DFT results

Task: estimate the r²SCAN + T-matrix and Boltzmann transport result for Se on N's site in wurtzite GaN in P63mc (charge +1, no free-carrier scattering, 1e20 defects/cm³, averaged over directions) (remark: this method missed its lab check on dopants that give free carriers; the defect's scattering is probably a little low).
Answer: k_L (T = 200 K) 178 W/m-K, k_L (T = 400 K) 96.1 W/m-K and k_L (T = 600 K) 68.7 W/m-K

Task: estimate the transition-state theory on rev-vdW-DF2//r²SCAN+rVV10 result for the reaction OH* + aniline → NHPh* + H2O on hydroxylated α-cristobalite SiO2(101) (4.9 single silanols/nm²) (cell footprint 1.63 nm², gas pressure set to 10 Pa) (remark: this method missed its lab check on sticking probabilities).
Answer: activation energy of the reaction from the adsorbed state, from the local Arrhenius slope at 250 °C 1.56 eV, log10[k(250 °C)/s⁻¹] for the adsorbed precursor state reacting -3.3, log10(k_−1/s⁻¹) for the reverse step at 250 °C 5.0 and decadic logarithm of the reaction probability per incident molecule at 250 °C -14.3

Task: estimate the harmonic transition-state theory on rev-vdW-DF2 result for the reaction Ti(N(CH3)2)3(NH2)(Cp)* → Ti(HN(CH3)2)(N(CH3)2)2Cp(NH)* on N/Ti-terminated TiN(100) (remark: this method missed its lab check on barriers; further bonds break past the saddle).
Answer: log10(k_f/s⁻¹) at 200 °C 3.8, log10(k_f/s⁻¹) at 300 °C 5.9, log10(k_f/s⁻¹) at 400 °C 7.4 and 300 °C reverse rate constant, log10(k/s⁻¹) -2.8

Task: estimate the PBEsol result for Al,Ta-codoped polar orthorhombic Hf0.5Zr0.5O2 (Pca2₁) with 12.5% Al and 12.5% Ta on the cation sites (stress-free, one SQS (Hf12Zr12Al4Ta4O64), homogeneous switching, polar layers become spacers and spacers become polar) (remark: not checked against measurements).
Answer: ferroelectric switching barrier 25.3 meV per formula unit, energy difference between the reversed and initial states at fixed dopant positions 8.3 meV per formula unit and c-axis spontaneous polarization, half the polarization change on switching 38.7 μC/cm2

Task: estimate the PBE0-D3(BJ)//ωB97X-D3(BJ) result for the gas-phase dissociative electron attachment e⁻ + SiOF → SiF⁻ + O (remark: not checked against measurements).
Answer: thermochemical threshold at 0 K 4.60 eV

Task: estimate the scalar-relativistic LDA result for an isolated neutral Be–Sr atom pair (zero of energy at infinitely separated atoms, lowest electronic state obtained) (remark: not checked against measurements).
Answer: potential energy of interaction with the atoms 0.8 Å apart 93.06 eV, potential energy of interaction with the atoms 0.9 Å apart 61.90 eV, potential energy of interaction with the atoms 1 Å apart 41.25 eV, potential energy of interaction with the atoms 1.1 Å apart 27.66 eV, potential energy of interaction with the atoms 1.2 Å apart 18.83 eV and potential energy of interaction with the atoms 1.3 Å apart 13.15 eV

Q: What does CCSD(T)//ωB97X-D3(BJ) give for gaseous B(CO) (name: carbonylboron) (remark: not checked against measurements)?
A: The ionization energy without geometry relaxation is 9.76 eV, the adiabatic ionization energy (AIE) is 8.23 eV, the EA (vertical) is 1.61 eV, the adiabatic electron affinity (AEA) is 1.78 eV and the vertical photodetachment energy of the anion is 1.82 eV.

Task: estimate the PBE0-D3(BJ)//ωB97X-D3(BJ) result for gaseous MnO2⁺ (triplet, cation of: manganese dioxide) (remark: the singlet is spin-contaminated, so the true gap is probably about twice this; a ground state's spin is unsure).
Answer: relative electronic energy of the singlet (triplet = 0) 0.36 eV